| formula | symmetry | system | method | result | measured |
|---|---|---|---|---|---|
| rhombohedral LaGaO₃ | No. 167 | - | DFT (PBE) | lattice parameter along the a axis 5.600 Å; unit-cell edge length c 13.46 Å; mass per unit volume 6.992 g/cm^3; average nearest-neighbor distance ⟨d_NN⟩ 2.087 Å; mean nearest-neighbour (NN) distance of lanthanum for a coordination number of 3 2.408 Å | a = 5.579, c = 13.54 Å (high-temperature, LaAlO3 type, high-temperature phase, hexagonal axes); LaGaO3 (perovskite, Pnma): density 7.208 g/cm³ (from unit-cell volume) |
| ZrTe₂ | No. 164 | - | PBE+D3(BJ) | lattice parameter along the a axis 3.875 Å; unit-cell edge length c 6.541 Å; mass per unit volume 6.762 g/cm^3; average nearest-neighbor distance ⟨d_NN⟩ 2.887 Å; mean interlayer d-spacing 6.541 Å | a = 3.95, c = 6.63 Å (octahedral coordination), density 6.38 g/cm³ |
| ordered Mg₀.₅Cd₀.₅Te | No. 115 | Se_{Te}, substitution level 1/16 | DFT (PBE) | lattice parameter along the a axis 4.627 Å; unit-cell edge length c 6.509 Å; mean distance between the dopant and its 4 nearest neighbours 2.678 Å; ΔV/V (per-atom volumes) -1.373 % | - |
| KBe₂BO₃F₂ | No. 155 | Cl_{F}, substitution level 1/8 | DFT (PBEsol) | lattice parameter along the a axis 4.433 Å; unit-cell edge length c 19.74 Å; average distance from the impurity site to its closest neighbour 2.037 Å; ΔV/V (per-atom volumes) 5.027 % | - |
| ordered Sn₀.₅GeSi₁.₅N₄ | No. 6 | Bi_{Si} (site 1 of 3), substitution level 1/6 | r2SCAN meta-GGA | lattice parameter along the a axis 8.199 Å; unit cell dimension b 3.123 Å; unit-cell edge length c 7.995 Å; mean distance between the dopant and its 4 nearest neighbours 2.151 Å; ΔV/V (per-atom volumes) 6.257 % | - |
| Al₃PSb₂ | No. 8 | Hg_{Al} (next to 2 P and 2 Sb), substitution level 1/15 | DFT (PBEsol) | lattice parameter along the a axis 7.275 Å; unit cell dimension b 12.60 Å; unit-cell edge length c 4.174 Å; mean distance between the dopant and its 4 nearest neighbours 2.664 Å; ΔV/V (per-atom volumes) 0.834 % | - |
| ordered Hg₀.₂Zn₀.₈S | No. 160 | Cl_{S} (site 3 of 5), x_Cl = 20% | DFT (PBEsol) | lattice parameter along the a axis 3.867 Å; unit-cell edge length c 49.89 Å; mean distance between the dopant and its 4 nearest neighbours 2.571 Å; ΔV/V (per-atom volumes) 5.754 % | - |
| Rh | - | Fe_{Rh}, x_Fe = 3.7% | r2SCAN meta-GGA | lattice parameter along the a axis 3.801 Å; mean distance between the dopant and its 12 nearest neighbours 2.668 Å; ΔV/V (per-atom volumes) -0.277 % | - |
| SiPb | No. 186 | - | DFT (PBE) | lattice parameter along the a axis 4.430 Å; unit-cell edge length c 7.268 Å | - |
| ordered W₀.₂₅Mo₀.₇₅S₁.₅Se₀.₅ | No. 8 | Ta_{Mo} (site 3 of 3), substitution level 1/6 | r²SCAN+D3(BJ) | lattice parameter along the a axis 25.35 Å; unit cell dimension b 3.228 Å; unit-cell edge length c 5.588 Å; mean distance between the dopant and its 6 nearest neighbours 2.470 Å; ΔV/V (per-atom volumes) 0.474 % | - |
| Ga5PAs4 | Cm | - | r2SCAN meta-GGA | lattice parameter along the a axis 13.18 Å; unit cell dimension b 3.975 Å; unit-cell edge length c 9.735 Å | - |
| ZrHfO4 | P21/m | Y substituting for Zr, 1 in 4 | DFT (PBEsol) | lattice parameter along the a axis 5.867 Å; unit cell dimension b 3.459 Å; unit-cell edge length c 7.367 Å; mean distance between the dopant and its 7 nearest neighbours 2.276 Å; ΔV/V (per-atom volumes) 1.961 % | - |
| Ga₂AlPAs₂ | No. 6 | - | DFT (PBEsol) | lattice parameter along the a axis 6.856 Å; unit cell dimension b 3.958 Å; unit-cell edge length c 9.676 Å | - |
| ordered Zn₀.₅Hg₀.₅Se₀.₅Te₀.₅ | No. 25 | I_{Te}, x_I = 12.5% | DFT (PBE) | lattice parameter along the a axis 4.322 Å; unit cell dimension b 4.438 Å; unit-cell edge length c 6.321 Å; mean distance between the dopant and its 4 nearest neighbours 3.032 Å; ΔV/V (per-atom volumes) 1.736 % | - |
| CaPd₂As₂ | No. 123 | - | r2SCAN meta-GGA | lattice parameter along the a axis 4.205 Å; unit-cell edge length c 5.434 Å; mass per unit volume 6.960 g/cm^3; average nearest-neighbor distance ⟨d_NN⟩ 2.683 Å; mean nearest-neighbour (NN) distance of calcium for a coordination number of 16 3.334 Å | - |
| In₃Ga₂AlN₆ | No. 8 | C_{N} (site 6 of 6), x_C = 8.33% | DFT (PBEsol) | lattice parameter along the a axis 12.26 Å; unit cell dimension b 3.350 Å; unit-cell edge length c 8.034 Å; mean distance between the dopant and its 4 nearest neighbours 2.064 Å; ΔV/V (per-atom volumes) 0.771 % | - |
| TiSnS₃Se | No. 156 | - | PBE+D3(BJ) | lattice parameter along the a axis 3.557 Å; unit-cell edge length c 11.66 Å | - |
| PtNiGe₂ | No. 31 | - | DFT (PBEsol) | lattice parameter along the a axis 3.601 Å; unit cell dimension b 5.505 Å; unit-cell edge length c 5.959 Å; mass per unit volume 11.22 g/cm^3; average nearest-neighbor distance ⟨d_NN⟩ 2.418 Å; minimum interatomic distance 2.408 Å | - |
| Ge3Si3N8 | C2 | Al substituting for Ge (site 1 of 2), 1 in 6 | DFT (PBEsol) | lattice parameter along the a axis 9.354 Å; unit cell dimension b 6.639 Å; unit-cell edge length c 6.574 Å; mean distance between the dopant and its 4 nearest neighbours 1.867 Å; ΔV/V (per-atom volumes) 0.196 % | - |
| PdNi3 | P4/mmm | - | DFT (PBE) | lattice parameter along the a axis 2.618 Å; unit-cell edge length c 14.13 Å | - |
| Cu₅NiSn₂ | No. 25 | - | DFT (PBE) | lattice parameter along the a axis 4.338 Å; unit cell dimension b 5.412 Å; unit-cell edge length c 4.862 Å | - |
| AuSbV₂O₇ | No. 5 | Ti_{V}, x_Ti = 16.7% | DFT (PBEsol) | lattice parameter along the a axis 7.367 Å; unit cell dimension b 8.623 Å; unit-cell edge length c 5.226 Å; mean distance between the dopant and its 4 nearest neighbours 1.832 Å; ΔV/V (per-atom volumes) -1.824 % | - |
| TaNb3Se8 | P2/m | Sb substituting for Nb (site 1 of 2), 1 in 6 | DFT (PBEsol) | lattice parameter along the a axis 5.714 Å; unit cell dimension b 3.570 Å; unit-cell edge length c 12.99 Å; mean distance between the dopant and its 6 nearest neighbours 2.789 Å; ΔV/V (per-atom volumes) 3.675 % | - |
| Hf₂ZrSe₆ | No. 164 | - | PBE+D3(BJ) | lattice parameter along the a axis 3.724 Å; unit-cell edge length c 18.20 Å | - |